formula	space group	system	method	remark	result
gaseous SeMe(NCO)	-	name: (isocyanato)(methyl)selenium	ωB97M-V//ωB97X-D3(BJ)	-	Se(4p) character of the attached electron's orbital at the anion's equilibrium geometry 49 %; N(2p) character of the attached electron's orbital at the anion's equilibrium geometry 27 %; O(2p) character of the attached electron's orbital at the anion's equilibrium geometry 14 %; C(2p) character of the attached electron's orbital at the anion's equilibrium geometry 6 %; rms radius of the anion orbital holding the extra electron after geometry relaxation 2.1 Å
hexagonal 2H-MoSe$_2$ (P63/mmc) with Se sites 2.08% occupied by Cl (6.7×10²⁰ dopants/cm³)	-	bulk layered, fixed cell of the undoped crystal (r2SCAN+rVV10), periodic neutral dopants, 3m site, SOC excluded	r2SCAN on r2SCAN+rVV10 geometries	the same calculation in HSE06 missed its lab check; another form is close in energy, and other methods may prefer it	calculated host band gap change from the same number of free electrons alone (jellium countercharge, no dopant atoms) -0.002 eV
2D PbSnTe$_2$ (SnS prototype), top Sn+Te, bottom Pb+Te	-	second-lowest form kept from a search in a 2×2 cell, on the polar form's lattice, space group Cmm2	r2SCAN+rVV10	not checked against measurements; only roughly relaxed, and may have returned to the polar or another known form	energy relative to the polar phase 6.00 meV per 4-atom cell; magnitude of the vacuum-level difference across it 0.35 V; distance between the top and bottom atomic planes 3.15 Å
a-In-Zn-O (cation ratio In:Zn = 5:1)	-	O atom (bonded to 3 In and 1 Zn; to 2 In and 1 Zn without the defect; 3.00 Å from the defect) at an O vacancy (charge +2; the missing O was bonded to 4 In; nearest metals In at 2.4 Å, In at 2.4 Å, In at 2.5 Å, In at 2.6 Å and Zn at 3.7 Å)	HSE06 on r2SCAN geometries	such values missed their lab check; a learned potential made the glass; the sign means little, as η is near 1	nuclear quadrupole coupling constant C_Q of ¹⁷O 2.90 MHz
pristine (0001) facet of β-phase Si$_3$N$_4$	-	surface Si atom (bonded to 3 N, and to C of the adsorbate; 0.2 Å below the adsorbate-free surface's top heavy atom; one of 2 alike) beside adsorbed MgCp2 (with a ligand detached from its metal), surface concentration Γ = 0.67 nm⁻²	r2SCAN on r2SCAN+rVV10 geometries	the surface is metastable, as it has a lower form; partly dissociated, with a bond stretched by over 18%; at best metastable, as a reacted form is lower	ground-state Bader charge of Si 2.96 e; Bader charge on Si in the core-hole state, including the charge of the hole 2.58 e; peak-to-peak variation of the initial-state silicon 2p3/2 shift among like atoms 0.06 eV
monoclinic BiSbTe$_3$	No. 10	Bi-site Si, ordered alloy	HSE06	this method missed its lab check	maximum stable charge state 1 e; lower end of the stable charge-state range -1 e
amorphous HfO2 with 6.7 F per nm²	-	surface Hf atom (bonded to 6 O, and to Cl of the adsorbate; 4.0 Å below the adsorbate-free surface's top heavy atom) beside intact adsorbed Cl2, coverage 0.84 per nm²	r2SCAN ΔSCF on r2SCAN+rVV10 geometries	its lab check passed, but had no case like this; one small patch, and a learned potential made the glass; the surface is metastable, as it has a lower form; its calibration, in a metal, may not carry over; less sure for a transition metal in a compound	BE(Hf 4f7/2) relative to E$_{vac}$ of the surface prior to adsorption (single-line experimental calibration) 21.89 eV
Rh(cyclo[C(CH2)CHCHCHCH]) adsorbed on Rh(211) precovered with 5.6 O per nm²	-	1.07 nm² cell	rev-vdW-DF2	this method missed its lab check on clean surfaces; an adsorbate's ring lies on the surface, and has nearly left its metal; the search may have missed a lower arrangement of the layer; it binds differently on the clean surface	E$_{ads}$ − E$_{ads}$(clean surface), positive if weaker 0.70 eV
near-interface O_i at the GaN(0001)/Al$_2$O$_3$ interface	-	0.0 Å into the GaN from interface 2, the N face, (000-1), of GaN against Al2O3, bonded to 3 Ga at charge +2, bonded to 3 Al at charge -2	HISS	one site in one model; includes a wider rearrangement of the stack; the defect moves or rebonds away from this site; its depth differs with its charge; the same calculation in HSE06 missed its lab check	effective correlation energy U (negative for negative-U behavior), charge state +1 -0.73 eV
amorphous form of Ga$_2$O$_3$	-	Ga atom (bonded to 5 O at 1.86 to 2.01 Å), non-defective cell, melt-quench realization 7	HSE06 on r2SCAN geometries	such values missed their lab check; a learned potential made the glass	⁷¹Ga quadrupolar coupling constant C_Q -7.0 MHz
single B atom on suspended monolayer h-BN with a tetravacancy formed by removing one N and its three nearest neighbours, its 6 edge atoms substituted by O	-	at the penetration transition state	r2SCAN+rVV10	the top is that of leaving the landing site, not of the opening itself; changing places with one of the sheet's atoms may be far easier	distance d from the membrane midplane 0.96 Å; B Bader charge -0.01 e; m_B within the PAW augmentation sphere 0.40 Bohr magnetons; shortest guest–sheet B–O distance 2.55 Å; shortest distance from the guest B to the sheet's B 2.98 Å; maximal single-atom displacement in the host sheet 0.04 Å
NiAl(110) bearing 1.1 Br per nm² on the terrace	-	etch step *Ni + *Br → NiBr(g) (the Ni is an adatom, and takes Br from the terrace), surface area of 0.92 nm² per cell	rev-vdW-DF2//r2SCAN+rVV10	not checked against measurements; another form of the site takes a further ligand with no barrier; its electronic state is in doubt; the open-shell product is less sure	max_(i<j) (E$_j$ − E$_i$) along the reaction path, including desorption 3.62 eV